Calculated properties

[DFT (r2SCAN)] additional Br atom in a-Ta₃₆Si₁₄N₅₀, mean over cells (remark: not checked against measurements; a most stable site has a host atom moved to another place, and a lower one may have been missed; one hop may have a higher saddle; an unconverged hop may be higher; leaves out a cell with no converged saddle; a learned potential made the glass): zero-point correction to the activation energy of diffusion = 0.00 eV